r2SCAN gives Y5Ge3 (P63/mcm) a relative change in cell parameter a (%) for a relative volume change of 1% of 0.27 and a percent expansion of the c axis for 1% volume expansion of 0.46.
r2SCAN gives Ca2AuN (Cmcm) a relative change in cell parameter a (%) for a relative volume change of 1% of 0.37, a Δb/b (%) per 1% ΔV/V of 0.35 and a percent expansion of the c axis for 1% volume expansion of 0.28.